First-principles data

Within GGA-PBEsol, Cs₂PdBiSb (C2/m) (superlattice with a 2 + 2 repeat) is found to have a hole effective mass (harmonic mean over directions) of 0.964 m_e.
Within GLLB-SC, CdZn5Se3S3 (R3) (2 + 2 superlattice) is found to have a hole effective mass (harmonic mean over directions) of 0.398 m_e.
Within GGA-PBEsol, Mg2TiGeO6 (C2/m) (1 + 1 superlattice) is found to have a hole effective mass (harmonic mean over directions) of 0.976 m_e.
CaMgSn₂O₆ (C2/m) (superlattice with a 2 + 2 repeat) was studied in HSE (remark: doubtful), where its hole effective mass (harmonic mean over directions) equals 2.881 m_e.